Formula	Symmetry	System	Theory	Result	experimental value
Ge<sub>8</sub>Si<sub>7</sub>C	Cm	uniaxially strained by -0.8% along [001]	LDA	mean density of states in a window of roughly ±0.4 eV centred on E<sub>F</sub> 0.082 states/eV per atom; strain energy per atom 0.542 meV atom⁻¹; uniaxial stress (tension positive) -1.056 GPa	-
rock-salt InP	Fm-3m	-	GGA-PBE	formation enthalpy 0.00 eV/atom	InP (F-43m): formation enthalpy = -88.7 kJ/mol, or -0.46 eV/atom (298 K)
ferroelectric orthorhombic HfO<sub>2</sub>	-	uniaxially strained by +2% along [100]	r²SCAN	calculated bandgap 4.92 eV	unstrained HfO2 (phase not stated): band gap = 5.9 eV
InSe	Pnnm	with the lattice vectors of InS	PET-MAD-S 1.6 (machine-learned potential)	lowest optical-branch frequency at the BZ center (negative for an imaginary mode) 30.10 1/cm	-